Calculated properties

compound	space group	method	result
skutterudite RhAs<sub>3</sub>	-	r2SCAN	interband ε2 (0.5 eV) 4.5; interband ε2 (0.75 eV) 3.6; interband ε2 (1 eV) 3.2; interband ε2 (1.25 eV) 3.3; interband ε2 (1.5 eV) 5.2; interband ε2 (2 eV) 13
Ca<sub>6</sub>Au<sub>2</sub>Ga	Fmmm	r2SCAN	interband ε2 (3 eV) 2.9; interband ε2 (5 eV) 3.9
La<sub>3</sub>Ag<sub>9</sub>Zn<sub>2</sub>	Immm	r2SCAN	interband ε2 (0.5 eV) 112; interband ε2 (0.75 eV) 58; interband ε2 (1 eV) 38; interband ε2 (1.25 eV) 30; interband ε2 (1.5 eV) 21; interband ε2 (2 eV) 14
Ti<sub>2</sub>Pd<sub>2</sub>Au<sub>3</sub>	C2/m	r2SCAN	interband ε2 (3 eV) 17; interband ε2 (5 eV) 8.0
Ho4NiB14	P4/mnc	r2SCAN	interband ε2 (0.5 eV) 84; interband ε2 (0.75 eV) 39; interband ε2 (1 eV) 22; interband ε2 (1.25 eV) 17; interband ε2 (1.5 eV) 17; interband ε2 (2 eV) 13
VMnPtGa	F-43m	r2SCAN	interband ε2 (3 eV) 15; interband ε2 (5 eV) 5.8
CaY<sub>2</sub>Pd<sub>4</sub>Ga<sub>2</sub>	C2/m	r2SCAN	interband ε2 (0.5 eV) 90; interband ε2 (0.75 eV) 58; interband ε2 (1 eV) 38; interband ε2 (1.25 eV) 26; interband ε2 (1.5 eV) 15; interband ε2 (2 eV) 9.5
ZrFe<sub>4</sub>Rh	F-43m	r2SCAN	interband ε2 (3 eV) 15; interband ε2 (5 eV) 10
NbVB<sub>3</sub>	Cmcm	r2SCAN	interband ε2 (3 eV) 14; interband ε2 (5 eV) 11
BaMg2RuGa	P4/mmm	r2SCAN	interband ε2 (3 eV) 9.9; interband ε2 (5 eV) 6.4
LaNbMnGe2	I-4m2	r2SCAN	interband ε2 (0.5 eV) 46; interband ε2 (0.75 eV) 33; interband ε2 (1 eV) 22; interband ε2 (1.25 eV) 22; interband ε2 (1.5 eV) 20; interband ε2 (2 eV) 19
Y4Pt3Ag	Pm	r2SCAN	interband ε2 (0.5 eV) 53; interband ε2 (0.75 eV) 53; interband ε2 (1 eV) 38; interband ε2 (1.25 eV) 25; interband ε2 (1.5 eV) 16; interband ε2 (2 eV) 12
Pd6Te	R-3m	r2SCAN	interband ε2 (0.5 eV) 77; interband ε2 (0.75 eV) 44; interband ε2 (1 eV) 34; interband ε2 (1.25 eV) 29; interband ε2 (1.5 eV) 25; interband ε2 (2 eV) 18
YCu<sub>2</sub>Zn<sub>2</sub>	P4/nmm	r2SCAN	interband ε2 (3 eV) 5.8; interband ε2 (5 eV) 6.5
Sr<sub>2</sub>Rh	Fm-3m	r2SCAN	interband ε2 (0.5 eV) 0.00; interband ε2 (0.75 eV) 0.10; interband ε2 (1 eV) 1.8; interband ε2 (1.25 eV) 17; interband ε2 (1.5 eV) 31; interband ε2 (2 eV) 14
CaAuSb	R3m	r²SCAN+rVV10	interband ε2 (0.5 eV) 12; interband ε2 (0.75 eV) 8.5; interband ε2 (1 eV) 5.2; interband ε2 (1.25 eV) 10; interband ε2 (1.5 eV) 18; interband ε2 (2 eV) 15
Sc<sub>3</sub>PdZn<sub>2</sub>	P-3m1	r2SCAN	interband ε2 (0.5 eV) 65; interband ε2 (0.75 eV) 27; interband ε2 (1 eV) 14; interband ε2 (1.25 eV) 10; interband ε2 (1.5 eV) 13; interband ε2 (2 eV) 11
Sr<sub>2</sub>NiIrGe<sub>2</sub>	Ibam	r²SCAN+rVV10	interband ε2 (3 eV) 8.0; interband ε2 (5 eV) 4.5
Ca<sub>2</sub>Pd<sub>3</sub>Al<sub>5</sub>	Ibam	r2SCAN	interband ε2 (0.5 eV) 74; interband ε2 (0.75 eV) 51; interband ε2 (1 eV) 41; interband ε2 (1.25 eV) 30; interband ε2 (1.5 eV) 25; interband ε2 (2 eV) 13
La2Cu3InGe4	P-4m2	r2SCAN	interband ε2 (3 eV) 17; interband ε2 (5 eV) 9.5
YbRu<sub>2</sub>Al<sub>10</sub>	Cmcm	r2SCAN	interband ε2 (3 eV) 20; interband ε2 (5 eV) 11
LaTaSn	P4/nmm	r2SCAN	interband ε2 (0.5 eV) 19; interband ε2 (0.75 eV) 14; interband ε2 (1 eV) 16; interband ε2 (1.25 eV) 17; interband ε2 (1.5 eV) 20; interband ε2 (2 eV) 21
PrPd2Si2	I4/mmm, tetragonal	r2SCAN	interband ε2 (0.5 eV) 38; interband ε2 (0.75 eV) 39; interband ε2 (1 eV) 26; interband ε2 (1.25 eV) 18; interband ε2 (1.5 eV) 13; interband ε2 (2 eV) 8.5
Zr<sub>2</sub>Ag<sub>2</sub>Zn<sub>15</sub>	R-3m	r2SCAN	interband ε2 (0.5 eV) 81; interband ε2 (0.75 eV) 59; interband ε2 (1 eV) 37; interband ε2 (1.25 eV) 30; interband ε2 (1.5 eV) 25; interband ε2 (2 eV) 18